Calculated properties

Compound & Space group & Theory & Remark & Formation enthalpy [eV per atom] \\
\hline
ordered Ta$_{5}$Ge$_{1.5}$Si$_{1.5}$ & Fmm2 & LDA & doubtful: it includes the strain energy of another functional's geometry & -0.5 \\